Calculated properties

| crystal | symmetry | case | functional | remark | electron affinity [eV] |
|---|---|---|---|---|---|
| magnesium zinc oxide (Mg4ZnO5) | C2/m | (100)-oriented surface, 8.6 Å thick film | SCAN | - | 4.10 |
| Al5P2As3 | R3m | (11-20)-oriented surface, 4.0 Å thick film | PBE+D4 | - | 3.72 |
| AgBiSCl2 | Cmcm | (100) surface, 6.0 Å film | GGA-PBE | - | 4.39 |
| CrOCl | - | neutral Cl vacancy in a sheet, 24-site supercell | DFT-LDA | doubtful | 4.92 |
| beta-Ge3N4 | P63/m | (0001)-oriented surface, 4.6 Å thick film | PBE0@PBE | - | 5.00 |
| Cd2P3I | C2/c | (001)-oriented surface, 7.4 Å thick film | GGA-PBE | - | 4.47 |
| In2TeSe | Cm | nanosheet, 1-layer | rev-vdW-DF2 | - | 4.49 |
| O'3-NiNaO2 | C2/m | (100)-oriented surface, 10.0 Å thick film | GGA-PBEsol | - | 5.03 |